Computed values

aqueous Si(OH)₃-OB(OH)₂ + H2O reaction with NH₃ assistance (Si-O cleavage, borosilicate glass cluster model), with 3 extra explicit water molecules and 1 M etchant, via an associative route by ωB97M-V/SMD//B3LYP-D4 (remark: this method missed its lab check) => relative electronic energy of the pre-reactive complex (separated reactants set to zero) -63.4 kJ mol⁻¹, electronic energy of the first transition state (Si–O bond formation with hydrogen transfer) with respect to the isolated reactants -21.2 kJ mol⁻¹, electronic energy change on forming the intermediate adduct from the isolated reactants -52.5 kJ mol⁻¹, Eel(TS2, Si–O cleavage) − Eel(separated reactants) -27.9 kJ mol⁻¹, product complex (PC) electronic energy relative to infinitely separated reactants -64.5 kJ mol⁻¹
edge-site SiH(OH)-Si bond of a Si10 cluster model of H-terminated Si(100), oxidized in water by a H₂O₂ + HF mixture, extra explicit H2O: 3, etchant: 1 M and preassociated, oxidation: multistep by ωB97M-V/SMD//B3LYP-D4 (remark: this method missed its lab check) => relative electronic energy of the pre-reactive complex (separated reactants set to zero) -43.0 kJ mol⁻¹, electronic energy of the first saddle point (Si–O bond making with 5 H transfers) relative to the separated-reactant asymptote 7.2 kJ mol⁻¹, electronic energy change on forming the intermediate adduct from the isolated reactants -18.5 kJ mol⁻¹, electronic energy of the second transition state relative to the separated reactants (Si-O forms, Si-Si breaks, O-O breaks and 3 H transfers) 27.0 kJ/mol, product complex (PC) electronic energy relative to infinitely separated reactants -544.9 kJ mol⁻¹
the aqueous cleavage of the Si-Si bond of SiF3-SiH(SiH3)2 (a cluster model of silicon) by water, 3 further explicit waters, in pure water, associative path by ωB97M-V/SMD//B3LYP-D4 (remark: this method missed its lab check) => relative electronic energy of the pre-reactive complex (separated reactants set to zero) -28.0 kJ mol⁻¹, electronic energy of the first saddle point (Si–O bond formation) measured from the separated reactants -25.8 kJ mol⁻¹, electronic energy of the first intermediate (adduct) relative to the separated reactants -38.4 kJ mol⁻¹, ΔEel(TS2, Si–O formation) vs. separated reactants -17.6 kJ mol⁻¹, electronic energy of the adduct intermediate IM2 with respect to the separated reactants -36.1 kJ mol⁻¹, electronic energy change from the separated reactants to the third transition state, in which the Si–O bond is cleaved and H is transferred -18.8 kJ mol⁻¹
oxidation of the Ge-Ge bond in the Ge(GeH₃)₂(OH)-GeH₃ cluster (a model for germanium) by H₂O₂ in the presence of HF in aqueous medium, extra explicit H2O: 3, etchant: 1 M and preassociated, oxidation: multistep by ωB97M-V/SMD//B3LYP-D4 (remark: this method missed its lab check) => relative electronic energy of the pre-reactive complex (separated reactants set to zero) -39.2 kJ mol⁻¹, electronic energy change on forming the intermediate adduct from the isolated reactants -26.6 kJ mol⁻¹, ΔE_TS2 vs. isolated reactants, Ge-O formation + Ge-Ge scission + O-O scission + H transfer 95.6 kJ mol⁻¹, product complex (PC) electronic energy relative to infinitely separated reactants -419.1 kJ mol⁻¹